DFT results

TaN(100) (cubic, clean, distorted), surface Ta atom (bonded to 5 N and H, and to C of the adsorbate; 0.6 Å below the adsorbate-free surface's top heavy atom) beside intact adsorbed GaEt3, θ = 0.65 nm⁻² / PBEsol ΔSCF on r2SCAN+rVV10 geometries (remark: its lab check passed, but had no case like this; the thin slab distorts; the surface is metastable, as it has a lower form; the slab is probably too thin, so it may be 0.4 eV off; its calibration, in a metal, may not carry over) / BE(Ta 4f7/2) relative to the Fermi edge with single-line experimental calibration: 23.78 eV